Simulation summary

Task: estimate the DFT (r2SCAN) result for MgKBrCl2 (#123).
Answer: enthalpy of formation -2.1 eV atom⁻¹

Task: estimate the r²SCAN+U result for MnAg2F6 (#136).
Answer: mass per unit volume 4.86 g/cm^3 and ΔE vs. competing phases -12 meV per atom